Fd-3m LiGa(100) on P6$_3$/mmc MoTe$_2$(0001); r2SCAN+rVV10 (remark: this method failed a lab check: work of separation); work of separation 0.47 J/m²